First-principles data

| compound | space group | method | formation energy per atom [eV atom⁻¹] |
|---|---|---|---|
| Cu9Al | Pbcm | r2SCAN meta-GGA | -0.02 |